DFT results

## initially bare Cu(111), after adsorbing 27.3 H per nm², 0.66 nm² cell
r2SCAN+rVV10 results
remark: a rebuilt layer, which a real surface needn't reach
number of broken back bonds per cell: 16

## AlMe3 adsorbed on bare 4H-SiC(11-20), coverage 0.93 per nm², intact
r2SCAN+rVV10 results
remark: this method missed its lab check
adsorption energy relative to ½ Al2Me6: -2.75 eV

## the aqueous reaction SiF(OH)2(CH3) + HF → CH4 + SiF2(OH)2, undissociated molecules at 1 mol/L in pure water, no explicit solvent
DLPNO-CCSD(T)/CBS//B3LYP-D4 plus ωB97M-V/SMD solvation results
remark: checked against only a few measurements; the continuum hydrates HF too weakly
Gibbs free energy of reaction at 25 °C: -126.2 kJ mol⁻¹

## gallium zinc oxide (amorphous, 1 Ga per 5 Zn), Zn atom (bonded to 4 O; 3.84 Å from the defect) (the higher in coupling of 2 such) at an O vacancy holding two H (charge +2; as one H on metal and a hydroxyl; the missing O was bonded to 4 Zn; nearest metals Zn at 2.1 Å, Zn at 2.2 Å, Zn at 2.3 Å, Zn at 2.8 Å and Zn at 3.7 Å)
LAK on r2SCAN geometries results
remark: such values missed their lab check; a learned potential made the glass; the sign means little, as η is near 1
C_Q(⁶⁷Zn): 30.8 MHz

## normal Si-Si bond near the interface between SiO2 and Si0.75Ge0.25(001) strained to the Si lattice constant, 1.6 Å into the Si0.75Ge0.25 from interface 1, total charge 0, reaction: Si-Si + HCl → Si-Cl + H-Si
HISS results
remark: one path at one site in one model; not checked against measurements
total-energy change from initial to final state: 0.48 eV

## a-In–Ga–Zn–O with cation ratio In:Ga:Zn = 1:3:2, Ga atom (neighbours O at 1.79, 1.82 and 1.83 Å; nearest metal In at 2.87 Å; 2.52 Å from the defect) with the most spin in its sphere at an O vacancy holding one H (charge 0; as H on metal; the missing O was bonded to 2 Ga and 1 Zn; nearest metals Ga at 1.9 Å, Zn at 1.9 Å, Ga at 2.5 Å, Ga at 3.2 Å and In at 3.4 Å)
HSE06 on r2SCAN geometries results
remark: not checked against measurements; a learned potential made the glass; this method's Ga and In couplings were 30 to 70% too small in two measured radicals; the isotropic part lacks core polarization; this form is never the stable one in HSE06
isotropic hyperfine parameter for ⁶⁹Ga: 1063 MHz
principal hyperfine parameter A_ii(⁶⁹Ga), smallest by absolute value: 1006 MHz
principal ⁶⁹Ga HFCC (middle in magnitude): 1009 MHz
principal ⁶⁹Ga hyperfine coupling constant of largest magnitude: 1174 MHz

## a-InGaZnO4 (low density, 5.53 g/cc), O atom (bonded to 3 In and 1 Zn; 3.10 Å from the defect) at an O vacancy (charge +2; the missing O was bonded to 1 In, 1 Ga and 2 Zn; nearest metals Ga at 2.4 Å, In at 2.5 Å, Zn at 2.5 Å, Zn at 2.8 Å and Ga at 3.2 Å)
r2SCAN meta-GGA results
remark: such values missed their lab check; a learned potential made the glass
oxygen-17 quadrupolar coupling C_Q: 2.20 MHz
EFG asymmetry parameter η: 0.19

## quartz (silica) (space group P3221), C–S defect pair (C_Si–S_O), charge +1, C1 symmetry, local vibrational mode: the highest of 2, mainly a stretch of O-C
HSE06 at r2SCAN's lattice results
remark: its lab check passed, but had no case like this
harmonic vibrational frequency: 1559 1/cm

## bare W(110), reaction AlMe3 → AlMe2* + Me* (AlMe3 = trimethylaluminium) at a full inhibitor layer of aniline (bound by aniline → C6H6N* + ½ H2; 2.0 per nm²), 1.48 nm² cell, gas at 10 Pa
transition-state theory on r2SCAN+rVV10 results
remark: not checked against measurements; with estimated vibrations
log10(r_fwd / s⁻¹) per site at 250 °C, reverse reaction neglected: 4.4

## decomposition of adsorbed CH3NH to adsorbed CH3 and adsorbed NH on the Mo(110) surface
rev-vdW-DF2 results
remark: not checked against measurements
surface reaction energy ΔE, each adsorbate in its own cell: -1.33 eV

## indium gallium oxide (amorphous, 1 In per 1 Ga), In atom (neighbours O at 2.13, 2.22, 2.30, 2.36, 2.36 and 2.54 Å; H at 1.95 Å; nearest metal Ga at 3.19 Å; 1.95 Å from the defect) at an O vacancy holding two H (charge 0; as two H on metals; the missing O was bonded to 1 In and 2 Ga; nearest metals Ga at 1.9 Å, Ga at 2.0 Å, In at 2.2 Å, In at 3.2 Å and Ga at 3.2 Å)
HSE06 on r2SCAN geometries results
remark: such values missed their lab check, which had only other elements; a learned potential made the glass
¹¹⁵In C_Q: -202 MHz
EFG asymmetry parameter η: 0.27

## N out-diffusion at the Si-terminated tetragonal MoSi2(112) surface, 1.2 N atoms/nm², from its most stable site up to 2.15 Å deep to that on the surface
rev-vdW-DF2 + harmonic transition-state theory results
remark: not checked against measurements
log₁₀(k/s⁻¹) at 200 °C: 8.6
log₁₀(k/s⁻¹) at 300 °C: 9.4
log₁₀(k/s⁻¹) at 400 °C: 10.0

## a-In–Ga–Zn–O with cation ratio In:Ga:Zn = 1:1:2, Zn atom (bonded to 5 O at 1.93 to 2.24 Å), defect-free, quenched sample 4
r2SCAN meta-GGA results
remark: such values missed their lab check; a learned potential made the glass
C_Q(⁶⁷Zn): 34.5 MHz
EFG asymmetry parameter η: 0.51

## amorphous Al2O3 with 7.2 OH per nm², reaction O-H* + MoCl5 → O-MoCl4* + HCl at a full inhibitor layer of ethanol (bound by EtOH + OH* → C2H5O* + H2O; 5.4 per nm²), less one molecule per cell,, 1.11 nm² cell
optB88-vdW//r2SCAN+rVV10 results
remark: not checked against measurements; from a constrained structure, not a true saddle; one patch of a glass that a learned potential made; the slab has a lower form
TS energy relative to separated reactants: 0.74 eV
surface reaction barrier starting from the adsorbed state: 1.83 eV
TS energy on the inhibited surface relative to that on the uninhibited surface, each at its best site: 1.97 eV

## amorphous Si3N4 film surface with NH2 and NH site densities of 4.3 and 4.3 nm⁻², respectively, full inhibitor layer of phenol (bound by phenol → C6H5O* + H*, opening a bond of the surface), 1.16 nm² cell, 1.7 molecules per nm²
ωB97M-V//r2SCAN+rVV10 results
remark: r2SCAN+rVV10 missed its lab check on layers' densities and losses; one patch of a glass that a learned potential made; sensitive to the site; the slab has a lower form
mean per-molecule reaction energy (ΔE): -1.90 eV
ΔE_rxn for re-adsorbing the most weakly bound molecule: -1.88 eV

## Sn on Zn's site with added H near the interface of amorphous Al2O3 on amorphous InGaZn4O7, 6.8 Å into the amorphous InGaZn4O7 from interface 1
TASK results
remark: one site in one model; the glass itself may hold the carrier; the same calculation in HSE06 missed its lab check
+3/+1 trap level above the valence band edge of amorphous InGaZn4O7: 1.70 eV

## the reaction Ti(NH)Br3* → Ti(HBr)NBr2* on N/Ti-terminated TiN(100)
harmonic transition-state theory on r2SCAN+rVV10//rev-vdW-DF2 results
remark: the same calculation in rev-vdW-DF2 missed its lab check on barriers
log10(k_f/s⁻¹) at 200 °C: -14.6
log10(k_f/s⁻¹) at 300 °C: -9.5
log10(k_f/s⁻¹) at 400 °C: -6.0

## silicon-I, Pt–O defect pair (Pt_Si–O_i), charge +1, spin 1/2, about Cs symmetry, nucleus: Si with 3 Si at 2.36 to 2.39 Å and 1 Pt at 2.37 Å, 2.37 Å from the atom with the most spin, mean of 2 alike
HSE06 hybrid DFT results
remark: probably depends on the cell's size
spin-up minus spin-down electron count in the atom's Voronoi cell: 0.079 electrons
s contribution to the site's PAW-sphere spin magnetisation: 0.002 electrons
atomic p spin population ρ_p (PAW sphere): 0.025 electrons
d-projected spin magnetization within the atom's PAW sphere: 0.004 electrons

## a free-standing (101) film of 12 cation layers cut from polar orthorhombic (Pca21) ZrO2, polar axis c, with 1 × (OH⁻ added on the positive face and H⁺ added on the negative face) per 37 Å² cell
one-shot HSE06 on r2SCAN+rVV10 orbitals and geometries results
remark: not checked against measurements; sensitive to the arrangement of H; the k-mesh can miss a band edge
ionization energy at the positive polar face: 6.98 eV
IE of the P⁻ face: 6.76 eV
EA (positive polar face): 1.81 eV
electron affinity (negative polarization face): 1.59 eV
calculated band gap E_g (counting any surface states): 5.17 eV

## rutile TiO2 with 2 B for Ti and 1 O vacancy in 8 formula units, lowest arrangement found, stress-free, space group P1, the ideal rutile cell's axes a ≤ b, single domain at 0 K and fixed strain
r2SCAN+rVV10 with PBEsol's Born charges and ε∞ results
remark: this method missed its lab check; the rutile cell is probably only metastable; the cell is polar, so this may be a frozen ferroelectric's response; undoped rutile TiO2 comes out much too soft
mean static dielectric constant ε_0: 33.2
static dielectric constant ε_0 in the a direction: 29.4
ε_b(0): 29.2
static dielectric constant along c: 41.0

## the gas-phase dissociation SiCl(OMe)3⁺ → Si(OMe)3⁺ + Cl
ωB97M-V//ωB97X-D3(BJ) results
remark: not checked against measurements
ΔE_diss(0 K): 1.26 eV

## diamond (carbon), Li interstitial (Li_i), charge -1, no free-carrier scattering, 1e20 defects/cm³
HSE06 (partly with r2SCAN force constants) + T-matrix and Boltzmann transport results
remark: the same calculation in r2SCAN missed its lab check on dopants that give free carriers; from a small supercell, whose images affect the defect strongly
average phonon-defect scattering rate at 4 THz due to force-constant changes only: 0.19 ns⁻¹
average phonon-defect scattering rate at 6 THz due to force-constant changes only: 1.1 ns⁻¹
average phonon-defect scattering rate at 8 THz due to force-constant changes only: 3.8 ns⁻¹
average phonon-defect scattering rate at 12 THz due to force-constant changes only: 29 ns⁻¹
average phonon-defect scattering rate at 16 THz due to force-constant changes only: 100 ns⁻¹
average phonon-defect scattering rate at 24 THz due to force-constant changes only: 100 ns⁻¹

## the gas-phase dissociation SOF4⁺ → SF4 + O⁺
ωB97M-V//ωB97X-D3(BJ) results
remark: not checked against measurements
ΔE_diss(0 K): 5.22 eV

## HfN (space group Fm-3m), interstitial Pt
RPBE on r2SCAN geometries results
remark: not checked against measurements; it pushes an atom of N off its site
solution energy of Pt relative to bulk Pt: 8.14 eV